DFT results

When Li3FeN2 (Ibam) is calculated with hybrid DFT (HSE06), the formation energy is -0.50 eV per atom.
When Ti2Mn2FeSb (P-3m1) is calculated with DFT (r2SCAN), the formation energy is -0.19 eV per atom.
When SnMo2O7 (Pnma) is calculated with r2SCAN+rVV10, the formation energy is -2.04 eV per atom.
When NiFeHfO5 (P21/c) is calculated with r2SCAN+U, the formation energy is -2.23 eV per atom.